DFT results

With HSE06 on r2SCAN geometries, we obtain for a Ga atom (bonded to 4 O at 1.82 to 1.92 Å) in a-InGaZnO₄ at a low density of 5.24 g/cm³ (non-defective cell, melt-quench realization 4) (remark: such values missed their lab check; a learned potential made the glass) a gallium-71 quadrupolar coupling C_Q of 22.1 MHz.